Calculated properties

NbVNiPt [Pmmm] by r2SCAN → spectral width of the indefinite-permittivity range 0.00 eV, interband ε2 averaged over 800–2500 nm 47
Mg4Pd2Ga3 [C2/m] by r2SCAN → number of 4d electrons per palladium atom in filled states 9.4, occupied Pd 4d band center relative to the Fermi level -3.83 eV, number of 4s electrons per gallium atom in filled states 1.4, occupied Ga 4s band center relative to the Fermi level -6.56 eV, number of 4p electrons per gallium atom in filled states 2.9, occupied Ga 4p band center relative to the Fermi level -2.92 eV
Nb7Pt [R-3m] by r2SCAN → absorption cross section per unit volume of a small sphere in water from 400 to 700 nm 12 μm²/μm³, absorption cross section per unit volume of a small sphere in water from 700 to 1350 nm 3.0 μm²/μm³
C13H18N2O6 [P-1] by r²SCAN+rVV10 → minimum hydrogen–oxygen bond distance d_min 0.98 angstrom, minimum hydrogen–nitrogen bond distance d_min 1.02 angstrom, minimum carbon–hydrogen bond distance d_min 1.08 angstrom, minimum carbon–oxygen bond distance d_min 1.24 angstrom, minimum carbon–nitrogen bond distance d_min 1.33 angstrom, distance between nearest carbon atoms 1.38 angstrom
K2CaPaSe4 [P2/m] by r²SCAN+rVV10 → net magnetization 0.0 μB per atom
YPt2Al2 [P4/nmm] by r2SCAN → volume per atom 18 Å3/atom
Sr5Sb2OS [P4/mmm] by r²SCAN+rVV10 shifted to the HSE06 gap → calculated excess of the optical onset over the energy gap 0.03 eV, direct absorption edge (α = 10 μm⁻¹) 2.48 eV, direct optical absorption coefficient α at λ = 589 nm 4.1 per μm, ideal solar conversion efficiency of a 0.5 micron thick PV cell without phonon-assisted absorption 28.7 %
BaAgAs [P-6m2] by r²SCAN+rVV10 → number of 4p electrons per arsenic atom in filled states 4.6, occupied As 4p band center relative to the Fermi level -2.47 eV
TiTa3Mo4 [P4/mmm] by r2SCAN → real part of the relative permittivity at 633 nm -2.3, ε″(633 nm) 16
MnVF4 [Cmmm] by r²SCAN+U → shear modulus of elasticity 30.3 GPa, E-modulus 82.5 GPa, Poisson's ratio 0.36, density 3.91 g/cm³, bulk modulus B 97.8 GPa, AU 3.6
ZrAgAu [P-6m2] by r2SCAN → DOS at EF with SOC 0.65 per eV per atom
NiPdVSe4 [Imma] by r2SCAN → ρλ figure of merit along the worst transport axis 35.7 ×10⁻¹⁶ Ω m², current spin polarization -18 %
La6In5Bi [Immm] by r2SCAN → ρλ figure of merit along the worst transport axis 24.5 ×10⁻¹⁶ Ω m²
Lu3Ir [Pnma], Ir-193 Mossbauer data by r2SCAN → chemical isomer shift of Ir relative to iridium metal 2.68 mm/s
Ac2PuN4 [I4/mmm] by r2SCAN → formation energy per atom -1.3 eV atom⁻¹
Sc2WMn5B2 [P4/mbm] by r2SCAN → DOS at EF with SOC 0.50 per eV per atom, cohesive energy Ec including the spin-orbit interaction 4.63 eV atom⁻¹
ScTiB4 [Immm] by r2SCAN → absorption cross section per unit volume of a small sphere in water from 400 to 700 nm 14 μm²/μm³, absorption cross section per unit volume of a small sphere in water from 700 to 1350 nm 8.7 μm²/μm³
C4H7NO2S [P212121] by HSE06 → calculated band-gap energy 5.8 eV
BeZnGe2As4 [I-42m] by HSE06 → calculated band-gap energy 0.5 eV
nalipoite (NaLi2PO4) by r2SCAN → mean atoms-in-molecules (AIM) basin volume for Na 8.3 Å³, mean atoms-in-molecules (AIM) basin volume for Li 3.0 Å³, mean atoms-in-molecules (AIM) basin volume for P 2.8 Å³, mean atoms-in-molecules (AIM) basin volume for O 16.6 Å³
KBrF2 [R-3m] by r2SCAN → volume per atom 24 Å3/atom
La6Zn5Ge [Cmmm] by r2SCAN → shear modulus of elasticity 25.4 GPa, E-modulus 65.4 GPa, Poisson's ratio 0.29, density 6.44 g/cm³, bulk modulus B 51.5 GPa, AU 0.46
ordered Cs1.5Rb0.5CdCl4 [P-3m1] by r²SCAN+rVV10 → mean net atomic charge of Cs from Bader analysis 0.89 e, mean net atomic charge of Rb from Bader analysis 0.84 e, mean net atomic charge of Cd from Bader analysis 1.16 e, mean net atomic charge of Cl from Bader analysis -0.73 e
ZrAu4Ga2 [R-3m] by r2SCAN → formation energy per atom -0.3 eV atom⁻¹